Calculated properties

[a mean-field microkinetic model on rev-vdW-DF2 (worse than guessing on published processes)] thermal ALD of NiSi on Ni/Si-terminated NiSi(111) from NiCp2, then SiCl4, then H2, doses: 10 Pa for 2 s then 100 Pa for 10 s then 100 Pa for 10 s, with 5 s purges (remark: this model missed its lab check; the model has no sink for the precursor's carbon, so any that stays limits growth; no growth of NiSi, with solid C favoured; that may be false, as this functional puts deposition too far uphill): net Ni growth per cycle at 300 °C = 0.00 atoms/nm², net Si growth per cycle at 300 °C = 0.0092 atoms/nm²